the study of doping limits (r²SCAN+rVV10, against HSE06's band edges) gives hexagonal ordered In0.5Ga0.5Te in P6_3mc, #186 a p-type doping limit above the valence-band top of -0.77 eV and a n-type doping limit below the conduction-band bottom of -0.21 eV.
r2SCAN predicts that rhombohedral Ti6TaRu7 in R-3, #148 has a density of 9.54 g/cm³, an energy above competing phases of -1 meV/atom, a cohesive energy of 6.51 eV/atom and a states at Fermi level of 0.25 per eV per atom.